DFT results

According to PBEsol + defect scattering theory, interstitial C in RhAl (Pm-3m) (remark: not checked against measurements) has a dilute-limit defect resistivity per at.% of 32.8 μΩ cm per at.%.